Computed values

diffusion of the interstitial Cu along the Σ13 (31-40) twin boundary in WC-type TaN | DFT (PBEsol) (remark: not checked against measurements) | segregation energy relative to the same defect in bulk TaN (negative = favourable) -5.49 eV